DFT results

DFT (r2SCAN) gives an In atom (with a share of the trapped electrons; neighbours O at 2.06, 2.11 and 2.13 Å; nearest metal In at 2.86 Å; 5.0 Å from the defect) at interstitial H (charge -1; as a hydroxyl; nearest metals Zn at 2.4 Å, In at 2.6 Å, In at 3.0 Å, Ga at 3.2 Å and Ga at 3.2 Å) in low-density amorphous InGaZnO4 (5.24 g/cm³) (remark: a learned potential made the glass; metals trap two of the electrons, and in HSE06 such forms are almost never as stable as charge +1; includes a lasting rearrangement of the glass) an additional s electron count in the atom's sphere compared with its defect-free value of 0.06.